Calculated properties

According to HSE12, Mg4Ni2PdCu in C2/m (remark: doubtful: it includes the strain energy of another functional's geometry) has an energy of mixing from Mg4Pd3Cu and Mg4Ni3Cu in the R-3m structure of 8.893 meV/atom.